First-principles data

Q: What does rev-vdW-DF2 give for the band of the Si-O stretch of OH bonded to Si (mixed with the motion of the slab's own bonds; the lower in wavenumber of 2 such; 2 modes per cell) at the reacting site after the step O-H* + SiMe3(NC4H8) → O-SiMe2(NC4H8)* + CH4 on OH-terminated α-cristobalite SiO₂(101) with 4.9 single Si-OH groups per nm² (slab model with a cell area of 1.6 nm²) (remark: not checked against measurements; the product may have lower forms)?
A: The IR intensity per cell with the field normal to the surface is 110 km/mol.